At the RPBE//rev-vdW-DF2 level, the dissociation step *CCHCHCC → *CHCHCC + *C on the (110) facet of RhAl terminated by both Al and Rh (remark: not checked against measurements) shows a reaction energy at infinite separation of the adsorbed species of 1.51 eV.